First-principles data

Q: What does r²SCAN give for a V_N–2H complex near the interface of Si3N4 on the polar GaN faces (5.1 Å into the amorphous Si3N4 from interface 1, the Ga face, (0001), of GaN against Si3N4) (remark: one site in one model; includes a wider rearrangement of the stack; its rebonding leaves an atom further out short of a bond; the passivant doesn't stay bonded at the defect; not checked against measurements)?
A: The binding energy (positive if bound) relative to 2 separate atoms of interstitial H 1.8 Å into the amorphous Si3N4 (Fermi level at the VBM of GaN) is -3.66 eV.